First-principles data

Task: estimate the rev-vdW-DF2 result for the Rh(CO) adsorbate on the Al/Rh-terminated RhAl(110) facet.
Answer: d(Rh_ads–Al_surf), shortest 2.37 Å, nearest-neighbor distance from adsorbate Rh to surface Rh 2.83 Å, d(Rh–C) in the adsorbate 1.86 Å and d(C–O) in the adsorbate 1.16 Å